Computed values

vacuum-separated Hf<sub>0.5</sub>Zr<sub>0.5</sub>O<sub>2</sub> (010) slab containing 6 cation planes and constructed from the antipolar orthorhombic structure (space group Pbca), (hkl) in the 10.0 × 5.2 × 5.1 Å cell setting, Hf/Zr ordered in alternate planes, in-plane ε<sub>xx</sub> = ε<sub>yy</sub> = +1.5%, no adsorbates by r2SCAN+rVV10 (remark: not checked against measurements; it may have no barrier to the lower form; only metastable) → surface energy per unit area (mean of both faces, relative to the equally strained crystal) 1.94 J m⁻², formation energy from unstrained monoclinic (P21/c) bulk 567.7 meV per cation, excess energy over the most stable geometry identified for the same slab 40 meV per cation, absolute vacuum-level difference between the two surfaces 0.04 eV